Calculated properties

Compound & Case & Theory & ΔEel(sextet − doublet) [eV] \\
\hline
gaseous MnCp(C2H4)(CO)2⁺ & doublet, cation of: dicarbonyl(cyclopentadienyl)(ethylene)manganese & PBE0-D3(BJ)//ωB97X-D3(BJ) & 0.80 \\